At the r2SCAN+rVV10 level, a 6-atom Cu cluster on bare WC(0001), ending in W (lowest form found, unreacted with the surface) (remark: this method missed its lab check; a larger cell may hold a lower, longer shape) shows an Eb = [n E_adatom/slab − E_cluster/slab − (n − 1) E_slab]/n of 0.21 eV, an energy to remove one atom from the cluster as an isolated adatom of 0.26 eV, a formation energy per atom relative to the bulk metal of 0.10 eV, a mean adsorption energy per atom relative to free atoms (positive = exothermic) of 4.04 eV, a reaction energy for dissociation into adsorbed fragments of 4 and 2 atoms of 0.60 eV and a reaction energy for dissociation into adsorbed fragments of 3 and 3 atoms of 0.51 eV.
According to RPBE, 3-atom Pt cluster on the Co(0001) surface (lowest-energy geometry found, no chemical reaction with the support) (remark: the same calculation in r2SCAN+rVV10 missed its lab check) has an Eb = [n E_adatom/slab − E_cluster/slab − (n − 1) E_slab]/n of 0.26 eV, an energy to remove one atom from the cluster as an isolated adatom of 0.58 eV, a formation energy per atom relative to the bulk metal of 0.17 eV and a mean adsorption energy per atom relative to free atoms (positive = exothermic) of 4.66 eV.
According to RPBE, a 3-atom Ru cluster on W(110), with half a layer of O in threefold hollows (2×1) (lowest form found, including any reaction with the surface) (remark: the same calculation in r2SCAN+rVV10 missed its lab check; it reacts with the surface, and a lower structure may well be missing) has an Eb = [n E_adatom/slab − E_cluster/slab − (n − 1) E_slab]/n of 0.68 eV, a formation energy per atom relative to the bulk metal of 0.87 eV and a mean adsorption energy per atom relative to free atoms (positive = exothermic) of 5.11 eV.
At the GGA-PBEsol level, In_3 cluster on the clean TiN(100) surface (lowest-energy geometry found, no chemical reaction with the support) (remark: the same calculation in r2SCAN+rVV10 missed its lab check) shows an Eb = [n E_adatom/slab − E_cluster/slab − (n − 1) E_slab]/n of 0.49 eV, an energy to remove one atom from the cluster as an isolated adatom of 0.67 eV and a mean adsorption energy per atom relative to free atoms (positive = exothermic) of 2.36 eV.
According to HSE06+D3(BJ)//r2SCAN+rVV10, Mn_2 on clean Ge(100)-p(2×2) with buckled dimers (lowest-energy structure found, surface reactions included) (remark: the same calculation in r2SCAN+rVV10 missed its lab check; an atom lies within the surface; it reacts with the surface, and a lower structure may well be missing; its magnetic state differs between methods) has an Eb = [n E_adatom/slab − E_cluster/slab − (n − 1) E_slab]/n of -0.06 eV.
At the GGA-PBEsol level, 5-atom Rh cluster on the Ir(111) surface (lowest-energy geometry found, no chemical reaction with the support) (remark: the same calculation in r2SCAN+rVV10 missed its lab check; its magnetic state differs between methods) shows an Eb = [n E_adatom/slab − E_cluster/slab − (n − 1) E_slab]/n of 0.62 eV, a formation energy per atom relative to the bulk metal of 0.78 eV, a mean adsorption energy per atom relative to free atoms (positive = exothermic) of 5.89 eV and a reaction energy for dissociation into adsorbed fragments of 3 and 2 atoms of 1.34 eV.
At the r2SCAN+rVV10 level, a 2-atom Ta cluster on bare tetragonal W2N(001), of the β-Mo2N type (lowest form found, unreacted with the surface) (remark: this method missed its lab check; rests on an intact structure that is metastable against reacting with the surface; the slab's magnetism may be an artefact; the surface is metastable, as it has a lower form) shows an Eb = [n E_adatom/slab − E_cluster/slab − (n − 1) E_slab]/n of 0.27 eV, an energy to remove one atom from the cluster as an isolated adatom of 0.55 eV, a formation energy per atom relative to the bulk metal of 1.31 eV and a mean adsorption energy per atom relative to free atoms (positive = exothermic) of 7.00 eV.
According to r2SCAN+rVV10, iridium cluster containing 6 atoms on alpha-cristobalite SiO₂(101), single silanol density 4.9 per nm² (lowest-energy geometry found, no chemical reaction with the support) (remark: this method missed its lab check; may include a change of the surface itself; rests on an intact structure that is metastable against reacting with the surface; the program warned about an electronic state) has an Eb = [n E_adatom/slab − E_cluster/slab − (n − 1) E_slab]/n of 3.00 eV, an energy to remove one atom from the cluster as an isolated adatom of 4.52 eV, a formation energy per atom relative to the bulk metal of 3.26 eV, a mean adsorption energy per atom relative to free atoms (positive = exothermic) of 4.32 eV, a reaction energy for dissociation into adsorbed fragments of 4 and 2 atoms of 4.64 eV and a reaction energy for dissociation into adsorbed fragments of 3 and 3 atoms of 5.02 eV.
According to GGA-PBEsol, Sn3 cluster adsorbed on graphene (lowest-energy geometry found, no chemical reaction with the support) (remark: the same calculation in r2SCAN+rVV10 missed its lab check) has an Eb = [n E_adatom/slab − E_cluster/slab − (n − 1) E_slab]/n of 1.65 eV and an energy to remove one atom from the cluster as an isolated adatom of 2.85 eV.
According to r2SCAN+rVV10, Mo2 cluster on freestanding monolayer MoS₂ with one in 16 top S atoms missing (lowest-energy geometry found, no chemical reaction with the support) (remark: this method missed its lab check; each separated part has a vacancy of its own; rests on an intact structure that is metastable against reacting with the surface; the flat form isn't level) has an Eb = [n E_adatom/slab − E_cluster/slab − (n − 1) E_slab]/n of -0.05 eV and an energy to remove one atom from the cluster as an isolated adatom of -0.10 eV.
According to RPBE, a 4-atom Mn cluster on bare cubic TaN(100), distorted (lowest form found, unreacted with the surface) (remark: the same calculation in r2SCAN+rVV10 missed its lab check; rests on an intact structure that is metastable against reacting with the surface; a soft, vacancy-free slab, unlike the real crystal) has an Eb = [n E_adatom/slab − E_cluster/slab − (n − 1) E_slab]/n of 0.56 eV, an energy to remove one atom from the cluster as an isolated adatom of 0.77 eV, a mean adsorption energy per atom relative to free atoms (positive = exothermic) of 2.16 eV and a reaction energy for dissociation into adsorbed fragments of 2 and 2 atoms of 0.73 eV.
At the GGA-PBEsol level, a 3-atom Ti cluster adsorbed on Si(111) whose top Si atoms each carry one CH₃ (lowest-energy geometry found, no chemical reaction with the support) (remark: the same calculation in r2SCAN+rVV10 missed its lab check; an atom lies within the surface; includes the cost of raising sunken adatoms to the surface; rests on an intact structure that is metastable against reacting with the surface) shows an Eb = [n E_adatom/slab − E_cluster/slab − (n − 1) E_slab]/n of -0.78 eV.